* silicon (amorphous, hydrogenated, 10 at.% H, cell formula H12Si108), reaction Si-H + CH3OH → Si-OCH3 + H2 of one molecule with one Si-H bond, at one 1.5 Å bond picked as typical, with the attacked Si bonded to H at 1.50, Si at 2.33, Si at 2.35 and Si at 2.48 Å, and the leaving H to 1 Si, in the product: r2SCAN+rVV10 (remark: a learned potential made the glass) Si···O separation of the attacked centre and the guest molecule's O 1.68 Å